Calculated properties

La$_{2}$AgPdO$_{6}$ in P$\bar{1}$ / DFT (r2SCAN) / effective DOS N$_{v}$ (T = 300 K) 4.1e+19 per cm³ / energy offset ΔE to the next same-spin valence band 0.03 eV / ΔE to VB top of opposite spin 0.20 eV
SrCaIn2Br6 in R3 / r2SCAN+rVV10 / m$_{e}$* 1.30 m0
NbMnGe in Pnma / DFT (r2SCAN) / logarithmic volume derivative of the magnetic moment 2.24 / bulk modulus of elasticity 140 GPa
NbNiIrAl in I$\bar{4}$m2 / DFT (r2SCAN) / absorption cross section per unit volume of a small sphere in water from 400 to 700 nm 9.8 μm²/μm³ / absorption cross section per unit volume of a small sphere in water from 700 to 1350 nm 2.4 μm²/μm³
Ti$_{2}$Pd$_{2}$GaBi in I$\bar{4}$2d / r2SCAN shifted to the HSE06 gap+SOC / computed blueshift of the absorption onset from the bandgap 0.39 eV / energy at which direct absorption first reaches 10 per micrometre 1.35 eV / direct absorption coefficient at 589 nm 74 per μm / ideal solar conversion efficiency of a 0.5 micron thick PV cell without phonon-assisted absorption 16.5 %
RuRhPt$_{2}$ in I$\bar{4}$m2 / DFT (r2SCAN) / CIELAB lightness L* 91 / a* (CIELAB colour) 0.00 / yellowness (b*) 1 / chroma C* 1
V3MnFe2 in P4/mmm / DFT (r2SCAN) / logarithmic volume derivative of the magnetic moment 1.57 / bulk modulus of elasticity 114 GPa
Y$_{2}$ScCrS$_{6}$ in P2$_{1}$/c / DFT (r2SCAN) (remark: Some of its fitted couplings may be false, so none of these values can be relied on) / Weiss temperature θ$_{W}$ -2.1 K